Simulation summary

Task: estimate the HSE06@PBE result for NaYO2 [I41/amd].
Answer: calculated smallest direct gap 5.803 eV